Simulation summary

[vdW-DF-cx] TlGaF6 [R-3]: C33 = 74.21 GPa, C44 = 39.94 GPa, Poisson's ratio from the Hill-averaged bulk and shear moduli = 0.260, longitudinal wave velocity of the polycrystalline aggregate = 3.512 km/s, polycrystalline shear wave velocity = 2.001 km/s, elastic Debye temperature θ_D = 278.6 K
[DFT-PBEsol] Sc3O [P63/mcm]: C33 = 192.7 GPa, C44 = 55.31 GPa, Poisson's ratio from the Hill-averaged bulk and shear moduli = 0.235, longitudinal wave velocity of the polycrystalline aggregate = 6.720 km/s, polycrystalline shear wave velocity = 3.956 km/s, elastic Debye temperature θ_D = 500.9 K
[DFT-PBEsol] NiK2H4 [I4/mmm], lattice parameters set to Rb2NiH4 values: C33 = 25.72 GPa, C44 = 4.55 GPa, Poisson's ratio from the Hill-averaged bulk and shear moduli = 0.208, longitudinal wave velocity of the polycrystalline aggregate = 3.223 km/s, polycrystalline shear wave velocity = 1.957 km/s, elastic Debye temperature θ_D = 240.3 K
[DFT-PBEsol] PbAgLa [P63mc]: C33 = 87.91 GPa, C44 = 44.46 GPa, Poisson's ratio from the Hill-averaged bulk and shear moduli = 0.267, longitudinal wave velocity of the polycrystalline aggregate = 3.482 km/s, polycrystalline shear wave velocity = 1.963 km/s, elastic Debye temperature θ_D = 218.2 K
[DFT-r2SCAN] ordered Hf0.5Zr0.5Sb0.5P0.5 [P-6m2], lattice parameters set to HfZrAsP values: C33 = 282.6 GPa, C44 = 163.1 GPa, Poisson's ratio from the Hill-averaged bulk and shear moduli = 0.279, longitudinal wave velocity of the polycrystalline aggregate = 5.731 km/s, polycrystalline shear wave velocity = 3.174 km/s, elastic Debye temperature θ_D = 393.8 K
[DFT-PBEsol] CoMnF6 [R-3]: C33 = 114.5 GPa, C44 = 58.46 GPa, largest atomic spin magnetic moment = 2.705 Bohr magnetons, Poisson's ratio from the Hill-averaged bulk and shear moduli = 0.135, longitudinal wave velocity of the polycrystalline aggregate = 4.710 km/s, polycrystalline shear wave velocity = 3.059 km/s
[DFT-r2SCAN] Mo4Al2Nb3 [P-3m1]: C33 = 332.4 GPa, C44 = 65.73 GPa, Poisson's ratio from the Hill-averaged bulk and shear moduli = 0.334, longitudinal wave velocity of the polycrystalline aggregate = 5.950 km/s, polycrystalline shear wave velocity = 2.974 km/s, elastic Debye temperature θ_D = 391.2 K
[DFT-PBEsol] Al5Mo [R32]: C33 = 284.1 GPa, C44 = 99.69 GPa, Poisson's ratio from the Hill-averaged bulk and shear moduli = 0.208, longitudinal wave velocity of the polycrystalline aggregate = 7.651 km/s, polycrystalline shear wave velocity = 4.645 km/s, elastic Debye temperature θ_D = 617.4 K
[DFT-r2SCAN] Mg2La2Sb2P [I4/mmm]: C33 = 114.8 GPa, C44 = 25.93 GPa, Poisson's ratio from the Hill-averaged bulk and shear moduli = 0.233, longitudinal wave velocity of the polycrystalline aggregate = 4.546 km/s, polycrystalline shear wave velocity = 2.681 km/s, elastic Debye temperature θ_D = 291.3 K
[DFT-HSE06] Ca2Pd3Ga [R-3m]: C33 = 170.2 GPa, C44 = 22.20 GPa, Poisson's ratio from the Hill-averaged bulk and shear moduli = 0.322, longitudinal wave velocity of the polycrystalline aggregate = 4.438 km/s, polycrystalline shear wave velocity = 2.276 km/s, elastic Debye temperature θ_D = 284.3 K
[DFT-r2SCAN] Ga2PtNiZr8 [P422]: C33 = 172.0 GPa, C44 = 29.23 GPa, Poisson's ratio from the Hill-averaged bulk and shear moduli = 0.413, longitudinal wave velocity of the polycrystalline aggregate = 4.404 km/s, polycrystalline shear wave velocity = 1.694 km/s, elastic Debye temperature θ_D = 211.0 K
[DFT-HSE06] Ni6TiGe [P4/mmm]: C33 = 303.4 GPa, C44 = 130.0 GPa, Poisson's ratio from the Hill-averaged bulk and shear moduli = 0.293, longitudinal wave velocity of the polycrystalline aggregate = 6.283 km/s, polycrystalline shear wave velocity = 3.400 km/s, elastic Debye temperature θ_D = 505.7 K
[DFT-HSE06] NbCsS2 [P-6m2]: C33 = 179.6 GPa, C44 = 38.39 GPa, Poisson's ratio from the Hill-averaged bulk and shear moduli = 0.237, longitudinal wave velocity of the polycrystalline aggregate = 5.038 km/s, polycrystalline shear wave velocity = 2.957 km/s, elastic Debye temperature θ_D = 347.5 K
[DFT-PBEsol] CoRbO2 [P63/mmc]: C33 = 247.0 GPa, C44 = 60.57 GPa, Poisson's ratio from the Hill-averaged bulk and shear moduli = 0.258, longitudinal wave velocity of the polycrystalline aggregate = 6.287 km/s, polycrystalline shear wave velocity = 3.590 km/s, elastic Debye temperature θ_D = 522.7 K
[DFT-PBEsol] ordered Hg0.5Zn0.5S0.5Se0.5 [P63mc]: C33 = 113.5 GPa, C44 = 17.33 GPa, 50th-percentile optical transition energy = 3.854 eV, Poisson's ratio from the Hill-averaged bulk and shear moduli = 0.350, longitudinal wave velocity of the polycrystalline aggregate = 3.694 km/s, polycrystalline shear wave velocity = 1.776 km/s
[HISS] Ga3LaMg4 [P4/mmm]: C33 = 106.0 GPa, C44 = 41.20 GPa, Poisson's ratio from the Hill-averaged bulk and shear moduli = 0.207, longitudinal wave velocity of the polycrystalline aggregate = 5.096 km/s, polycrystalline shear wave velocity = 3.096 km/s, elastic Debye temperature θ_D = 359.8 K
[DFT-PBEsol] SrHg2P2 [P-3m1]: C33 = 83.99 GPa, C44 = 11.15 GPa, Poisson's ratio from the Hill-averaged bulk and shear moduli = 0.325, longitudinal wave velocity of the polycrystalline aggregate = 3.418 km/s, polycrystalline shear wave velocity = 1.741 km/s, elastic Debye temperature θ_D = 202.9 K
[r²SCAN+D3(BJ)] La2GeBr2 [P-3m1]: C33 = 26.07 GPa, C44 = 19.36 GPa, Poisson's ratio from the Hill-averaged bulk and shear moduli = 0.221
[DFT-PBEsol] SnV7 [I4/mmm]: C33 = 267.4 GPa, C44 = 49.40 GPa, Poisson's ratio from the Hill-averaged bulk and shear moduli = 0.358, longitudinal wave velocity of the polycrystalline aggregate = 6.064 km/s, polycrystalline shear wave velocity = 2.850 km/s, elastic Debye temperature θ_D = 397.2 K
[DFT-HSE06] AlW6Nb [R-3m]: C33 = 485.9 GPa, C44 = 104.1 GPa, Poisson's ratio from the Hill-averaged bulk and shear moduli = 0.315, longitudinal wave velocity of the polycrystalline aggregate = 5.234 km/s, polycrystalline shear wave velocity = 2.722 km/s, elastic Debye temperature θ_D = 360.7 K
[DFT-PBEsol] Sc3Pd2Cu [P-3m1]: C33 = 180.7 GPa, C44 = 35.41 GPa, Poisson's ratio from the Hill-averaged bulk and shear moduli = 0.347, longitudinal wave velocity of the polycrystalline aggregate = 5.029 km/s, polycrystalline shear wave velocity = 2.432 km/s, elastic Debye temperature θ_D = 315.4 K
[rVV10] Al8Cu4Zr [I4/mmm]: C33 = 198.8 GPa, C44 = 47.62 GPa, Poisson's ratio from the Hill-averaged bulk and shear moduli = 0.284, longitudinal wave velocity of the polycrystalline aggregate = 6.216 km/s, polycrystalline shear wave velocity = 3.416 km/s, elastic Debye temperature θ_D = 460.9 K
[DFT-HSE06] AlScAgLiS4 [I-4]: C33 = 61.66 GPa, C44 = 21.05 GPa, Poisson's ratio from the Hill-averaged bulk and shear moduli = 0.353, longitudinal wave velocity of the polycrystalline aggregate = 4.898 km/s, polycrystalline shear wave velocity = 2.336 km/s, elastic Debye temperature θ_D = 279.0 K
[DFT-PBEsol] Cd4SSe2Te [P4/mmm]: C33 = 114.2 GPa, C44 = 25.85 GPa, Poisson's ratio from the Hill-averaged bulk and shear moduli = 0.300, longitudinal wave velocity of the polycrystalline aggregate = 3.947 km/s, polycrystalline shear wave velocity = 2.108 km/s, elastic Debye temperature θ_D = 246.8 K
[r²SCAN+D3(BJ)] W3TaS7Te [P3m1]: C33 = 55.49 GPa, C44 = 14.01 GPa, Poisson's ratio from the Hill-averaged bulk and shear moduli = 0.229
[DFT-HSE06] Ca4PS2Cl [I4/mmm]: C33 = 89.73 GPa, C44 = 29.98 GPa, Poisson's ratio from the Hill-averaged bulk and shear moduli = 0.216, longitudinal wave velocity of the polycrystalline aggregate = 6.262 km/s, polycrystalline shear wave velocity = 3.770 km/s, elastic Debye temperature θ_D = 430.5 K
[DFT-HSE06] Ru2LaSrGe2 [P4mm]: C33 = 34.95 GPa, C44 = 26.22 GPa, Poisson's ratio from the Hill-averaged bulk and shear moduli = 0.209, longitudinal wave velocity of the polycrystalline aggregate = 3.786 km/s, polycrystalline shear wave velocity = 2.295 km/s, elastic Debye temperature θ_D = 265.8 K
[DFT-PBEsol] SrEu4Ag5 [P4/mmm]: C33 = 57.51 GPa, C44 = 23.38 GPa, largest atomic spin magnetic moment = 6.868 Bohr magnetons, Poisson's ratio from the Hill-averaged bulk and shear moduli = 0.306, longitudinal wave velocity of the polycrystalline aggregate = 2.903 km/s, polycrystalline shear wave velocity = 1.536 km/s
[DFT-HSE06] Al3MnZr3Si2 [P-62m]: C33 = 259.0 GPa, C44 = 125.7 GPa, Poisson's ratio from the Hill-averaged bulk and shear moduli = 0.216, longitudinal wave velocity of the polycrystalline aggregate = 7.144 km/s, polycrystalline shear wave velocity = 4.297 km/s, elastic Debye temperature θ_D = 555.3 K
[DFT-PBEsol] Fe2P-type Pt2Ge: C33 = 213.4 GPa, C44 = 81.04 GPa, Poisson's ratio from the Hill-averaged bulk and shear moduli = 0.409, longitudinal wave velocity of the polycrystalline aggregate = 3.912 km/s, polycrystalline shear wave velocity = 1.538 km/s, elastic Debye temperature θ_D = 209.4 K
[DFT-HSE06] BaMgPH [P4/nmm]: C33 = 53.62 GPa, C44 = 27.91 GPa, Poisson's ratio from the Hill-averaged bulk and shear moduli = 0.224, longitudinal wave velocity of the polycrystalline aggregate = 4.683 km/s, polycrystalline shear wave velocity = 2.794 km/s, elastic Debye temperature θ_D = 328.7 K
[DFT-HSE06] ScIrPdB2 [I-4m2], on the lattice of ScIrCoB2: C33 = 510.4 GPa, C44 = 162.5 GPa, Poisson's ratio from the Hill-averaged bulk and shear moduli = 0.278, longitudinal wave velocity of the polycrystalline aggregate = 7.162 km/s, polycrystalline shear wave velocity = 3.970 km/s, elastic Debye temperature θ_D = 588.4 K